Compound & Space group & Method & Incompressibility [GPa] \\
\hline
TaPdPt & Ama2, orthorhombic & DFT (r2SCAN) & 241 \\